First-principles data

tetragonal MgPd<sub>7</sub>Sb<sub>2</sub>As<sub>2</sub> (space group I4/mmm, no. 139) was studied in DFT (r2SCAN), where its absolute value of eQV_zz/h at the antimony nucleus equals 101 MHz, its position of the highest-frequency peak in the antimony NQR spectrum equals 30.3 MHz, its As-site V<sub>zz</sub> equals -8.57 ×10²¹ V/m², its quadrupole asymmetry parameter for arsenic equals 0.00, its absolute value of eQV_zz/h at the arsenic nucleus equals 64.5 MHz and its position of the highest-frequency peak in the arsenic NQR spectrum equals 32.2 MHz.

tetragonal Nb<sub>5</sub>CrRu<sub>4</sub> intermetallic (space group P4/mmm, no. 123) was studied in DFT (r2SCAN), where its Θ<sub>CW</sub> equals 64 K.

Within r2SCAN+rVV10, SrSbS3 (space group C2/m) is found to have an electron mass parallel to the b-axis of 0.055 m_0, an electron effective mass along the a axis of 2.1 m_0 and an electron effective mass perpendicular to the ab plane of 3.4 m_0.

hexagonal scandium cobalt antimonide (Sc<sub>6</sub>CoSb<sub>2</sub>) (space group P-62m, no. 189) was studied in DFT (r2SCAN), where its bare conduction-electron plasma energy E<sub>p</sub> equals 2.00 eV, its unscreened plasma energy (minimum over polarisation directions) equals 1.49 eV, its lowest-energy plasmon equals 14.84 eV, its solar energy absorption of an opaque layer equals 52 %, its visible light transmission (VLT) through a 10 nm film equals 34 % and its hyperbolic spectral bandwidth Δ(ħω) equals 0.00 eV.

Within DFT (r2SCAN), triclinic Ag<sub>2</sub>Zn<sub>3</sub>Ga intermetallic (space group P-1, no. 2) is found to have a ρλ along the worst axis of 13.4 ×10⁻¹⁶ Ω m².

The 151Eu Mössbauer parameters of triclinic EuMoO<sub>4</sub>Cl (space group P-1, no. 2) was studied in DFT (r2SCAN), where its Eu isomer shift relative to EuF<sub>3</sub> equals 0.3 mm/s.

Within DFT (r2SCAN), orthorhombic Sr<sub>5</sub>Rh<sub>2</sub>Ag<sub>2</sub> intermetallic (space group Cmce, no. 64) is found to have an E<sub>f</sub> of -0.19 eV/atom.

Within DFT (r2SCAN), tetragonal Ta<sub>3</sub>Mo<sub>2</sub>Au intermetallic (space group P4/mmm, no. 123) is found to have an elastic shear modulus of 63.0 GPa, a Young modulus of 173 GPa, a Poisson's ratio ν of 0.37, a ρ<sub>calc</sub> of 15.1 g/cc, a bulk modulus −V(∂P/∂V) of 223 GPa and a Ranganathan–Ostoja-Starzewski anisotropy index of 0.28.